Calculations on ThNI in P4/nmm (at 300 K) with r²SCAN+rVV10 yield a cubic forces at classical thermal displacements percent of harmonic of 12, a four phonon percent of heat carrying phonons scattering of 13 and a tunnelling percent of conductivity of 1. With r²SCAN+U, we obtain for MgCoO2 in P21/m (at 300 K) a cubic forces at classical thermal displacements percent of harmonic of 15 and a four phonon percent of heat carrying phonons scattering of 5. With DFT (r2SCAN), we obtain for CaCTeO5 in Pbca (at 600 K) a cubic forces at classical thermal displacements percent of harmonic of 19, a four phonon percent of heat carrying phonons scattering of 20 and a tunnelling percent of conductivity of 49. With DFT (r2SCAN), we obtain for BaYbSi4N7 in P63mc (at 300 K) a cubic forces at classical thermal displacements percent of harmonic of 12, a four phonon percent of heat carrying phonons scattering of 2 and a tunnelling percent of conductivity of 2. Calculations on CrTi2S6 in C2/m (at 600 K) with r²SCAN+rVV10 yield a cubic forces at classical thermal displacements percent of harmonic of 25, a four phonon percent of heat carrying phonons scattering of 9 and a tunnelling percent of conductivity of 6. Calculations on Ca2OTe in P4/nmm (at 600 K) with DFT (r2SCAN) yield a cubic forces at classical thermal displacements percent of harmonic of 24, a four phonon percent of heat carrying phonons scattering of 21 and a tunnelling percent of conductivity of 11. With DFT (r2SCAN), we obtain for CuTaO3F in P-1 (at 600 K) a cubic forces at classical thermal displacements percent of harmonic of 21, a four phonon percent of heat carrying phonons scattering of 14 and a tunnelling percent of conductivity of 13. Calculations on CaMgSi in Pnma (at 300 K) with DFT (r2SCAN) yield a cubic forces at classical thermal displacements percent of harmonic of 17, a four phonon percent of heat carrying phonons scattering of 6 and a tunnelling percent of conductivity of 4.